First-principles data

Calculations on orthorhombic Ge3Sc2(011) surface in No. 71 with RPBE yield a DFT-RPBE adsorption energy Ead of molecularly adsorbed NH3 of -0.67 eV. Calculations on hexagonal MoP(10-11) surface in No. 187 with RPBE yield a DFT-RPBE adsorption energy Ead of molecularly adsorbed NH3 of -0.71 eV.